Simulation summary

tetragonal SrRhSi (space group P4/nmm), spin polarization neglected by r2SCAN meta-GGA → shear modulus 32 GPa, Young's modulus 76 GPa
orthorhombic Mn₃NiPd₂As₃ (space group Amm2) by r2SCAN meta-GGA → shear modulus 31.6 GPa, Young's modulus 86.9 GPa
tetragonal Na₂HgO₂ (space group I4/mmm) by r²SCAN+rVV10 → shear modulus 25 GPa, Young's modulus 65 GPa
Nd3Pd3Bi4 (space group R3) by r2SCAN meta-GGA → shear modulus 34 GPa, Young's modulus 89 GPa
rhombohedral Ga₂Zr₃N₄ (space group R3̄m) by DFT (PBE) → shear modulus 42 GPa, Young's modulus 109 GPa
Ti6BiSb (space group F4132) by DFT (PBE) → shear modulus 34 GPa, Young's modulus 92 GPa
B20 CrSi by r2SCAN meta-GGA → shear modulus 106 GPa, Young's modulus 259 GPa [experiment: Young's modulus 269.78 GPa]
Tl2HgTe2 (space group Pbam) by r²SCAN+rVV10 → shear modulus 5 GPa, Young's modulus 14 GPa